Simulation summary

The reaction Co(C5H5)* + H2 → CoH(C5H5)* + H* (with that H on an atom that held the fragment) on amorphous HfO2 with 6.7 OH per nm², carrying the product of O-H* + CoCp2 → O-Co(C5H5)* + CpH (1.19 nm² cell) was studied in r²SCAN+rVV10 (remark: one patch of a glass that a learned potential made; the precursor's own reaction is doubtful; the reference surface relaxed to a lower form), where its Bader atomic charge of the O atom taking part in the reaction, at the transition state equals -1.29 e and its Bader atomic charge of the Co atom taking part in the reaction, at the transition state equals 0.88 e. The reaction Mo(cht)(CO)3 → C10H7MoO3* + H* (by C-H scission, on the surface's metal atoms; Mo(cht)(CO)3 = tricarbonyl(cycloheptatriene)molybdenum) at a full inhibitor layer of pyridine (bound by pyridine → C5H4N* + ½ H2; 4.5 per nm²), less one molecule per cell, on TiN(100) (clean surface) (1.78 nm² surface unit cell) was studied in r²SCAN+rVV10 (remark: not checked against measurements), where its E$_{TS}$ relative to the separated reactants equals 1.73 eV and its transition-state energy difference between the inhibited and uninhibited surfaces (inhibited − uninhibited, each at its best site) equals 2.45 eV.